Crystal & Symmetry & System & Theory & Remark & Result \\
\hline
In$_4$Se$_3$S & No. 44 & Sb$_{Se}$ defect (site 1 of 3), sublattice concentration 1/12 & LDA & - & calculated E$_{gap}$ (HOMO-LUMO) 0.000 eV \\
InGa$_2$As$_3$ & No. 115 & neutral Ga$_{As}$ defect (site 2 of 3), 24 atoms/cell & HSE06 & - & calculated E$_{gap}$ (HOMO-LUMO) 0.000 eV \\
Mn$_2$CoAl & No. 216 & Zn$_{Mn}$ defect (next to 4 Co and 4 Mn), sublattice concentration 1/16 & r²SCAN & - & calculated E$_{gap}$ (HOMO-LUMO) 0.000 eV \\
SrBiVO5 & P-1 & Cl substituting for O (site 3 of 5), 1 in 20 & DD-r2SCANH & - & calculated E$_{gap}$ (HOMO-LUMO) 2.684 eV; cell spin magnetic moment 1 μB; maximum atom-resolved spin moment 0.170 μB \\
Ba9LaAu4Bi2 & C2/m & far pair & r2SCAN+SOC & - & calculated E$_{gap}$ (HOMO-LUMO) 0.000 eV \\
Cd3Zn4O7 & R3m & - & r2SCAN+rVV10 & - & calculated E$_{gap}$ (HOMO-LUMO) 0.187 eV \\
monoclinic ReCoSr$_2$O$_6$ & P2$_1$/c, no. 14 & Cl-on-O substitution (ClO) (site 1 of 3), on 1 of 24 sublattice sites & GGA-PBEsol & not the ground state & calculated E$_{gap}$ (HOMO-LUMO) 0.000 eV \\
Cu$_2$HgSiSSe$_3$ & No. 8 & In$_{Hg}$ defect, 12.5% In-doped & LDA & - & calculated E$_{gap}$ (HOMO-LUMO) 0.000 eV \\
In2Ga3AlAs6 & P-4m2 & Cd substituting for Ga (site 2 of 2), 1 in 6 & GGA-PBEsol & - & calculated E$_{gap}$ (HOMO-LUMO) 0.000 eV \\
kesterite-type Cu$_2$ZnGeTe$_4$ & - & Ir$_{Cu}$ defect (site 2 of 2), sublattice concentration 1/8 & HSE06 & - & calculated E$_{gap}$ (HOMO-LUMO) 0.000 eV \\
wurtzite InSb & P63mc & Pd substituting for In, 25% Pd & MS2 & - & calculated E$_{gap}$ (HOMO-LUMO) 0.000 eV \\
TaNbAsP & Pc & V substituting for Ta (site 1 of 2), 1 in 8 & HSE06 & - & calculated E$_{gap}$ (HOMO-LUMO) 0.000 eV \\
PbCdSn$_2$Se$_4$ & No. 10 & neutral V$_{Sn}$ defect (site 2 of 2), 32 atoms/cell & r²SCAN & - & calculated E$_{gap}$ (HOMO-LUMO) 0.000 eV \\
Cd$_4$Se$_3$Te & No. 156 & Bi$_{Se}$ defect (site 1 of 6), sublattice concentration 1/18 & GGA-PBEsol & - & calculated E$_{gap}$ (HOMO-LUMO) 0.000 eV \\
Ag$_2$In$_2$SSe$_3$ & No. 5 & Cl$_{S}$ defect, sublattice concentration 1/4 & optPBE-vdW & - & calculated E$_{gap}$ (HOMO-LUMO) 0.000 eV \\
H$_8$CdCuO$_4$Cl$_4$ & No. 2 & S$_{O}$ defect (2-fold site), sublattice concentration 1/8 & HSE06 & - & calculated E$_{gap}$ (HOMO-LUMO) 3.179 eV; cell spin magnetic moment 2 μB; maximum atom-resolved spin moment 0.716 μB \\
ZnC$_4$H$_2$O$_4$ & No. 15 & P$_{C}$ defect (next to 1 H), 4.17% P-doped & HISS & - & calculated E$_{gap}$ (HOMO-LUMO) 2.978 eV; cell spin magnetic moment 1 μB; maximum atom-resolved spin moment 0.171 μB \\
Rb$_2$GeCl$_4$Br$_2$ & No. 139 & - & PBEsol0 & - & calculated E$_{gap}$ (HOMO-LUMO) 3.282 eV \\
Ba3NiO4 & R-3c & K substituting for Ba, 1 in 12 & RS-DDH & - & calculated E$_{gap}$ (HOMO-LUMO) 1.154 eV; cell spin magnetic moment 9 μB; maximum atom-resolved spin moment 1.818 μB \\
In$_2$Ga$_3$As$_2$Sb$_3$ & No. 8 & N$_{As}$ defect (next to 4 Ga), sublattice concentration 1/6 & HSE06 & - & calculated E$_{gap}$ (HOMO-LUMO) 0.000 eV \\
Bi$_2$Sb$_2$SeTe$_5$ & No. 12 & - & rVV10 & - & calculated E$_{gap}$ (HOMO-LUMO) 0.025 eV \\
H$_2$MnAsO$_5$ & No. 15 & neutral V$_{As}$ defect, 36 atoms/cell & GGA-PBEsol & not the ground state & calculated E$_{gap}$ (HOMO-LUMO) 0.000 eV \\
In$_4$NP$_2$As & No. 1 & - & r2SCAN+rVV10 & - & calculated E$_{gap}$ (HOMO-LUMO) 0.000 eV \\
CdZnTe$_2$ & No. 156 & neutral Zn$_{i}$ defect, 36 atoms/cell & LDA & - & calculated E$_{gap}$ (HOMO-LUMO) 0.000 eV \\
AlCo$_7$Si$_8$ & No. 1 & middle pair & HSE06 & - & calculated E$_{gap}$ (HOMO-LUMO) 0.000 eV \\
Ca$_3$V$_2$O$_8$ & No. 12 & Pt$_{V}$ defect, sublattice concentration 1/8 & GAM & - & calculated E$_{gap}$ (HOMO-LUMO) 0.674 eV \\
Sr$_4$IrO$_6$ & No. 167 & As$_{O}$ defect, sublattice concentration 1/24 & HSE06 & - & calculated E$_{gap}$ (HOMO-LUMO) 1.063 eV; cell spin magnetic moment 3 μB; maximum atom-resolved spin moment 0.562 μB \\
SnSi7C2Ge6 & Cm & - & HSE06 & - & calculated E$_{gap}$ (HOMO-LUMO) 0.000 eV \\
rhombohedral LiNbO$_3$ & No. 161 & Cr$_{Nb}$ defect, sublattice concentration 1/8 & DD-RSH-CAM & - & calculated E$_{gap}$ (HOMO-LUMO) 3.569 eV; cell spin magnetic moment 1 μB; maximum atom-resolved spin moment 1.322 μB \\
Ge$_4$Si & No. 8 & neutral V$_{Si}$ defect (site 2 of 2), 50 atoms/cell & GGA-PBEsol & - & calculated E$_{gap}$ (HOMO-LUMO) 0.000 eV \\
Ga$_3$AlP$_3$Sb & No. 160 & neutral V$_{P}$ defect (next to 4 Ga), 32 atoms/cell & B3PW91 & - & calculated E$_{gap}$ (HOMO-LUMO) 0.000 eV \\
HfSnS2Se2 & C2 & As substituting for S (3-fold site), 1 in 8 & r²SCAN & - & calculated E$_{gap}$ (HOMO-LUMO) 0.000 eV \\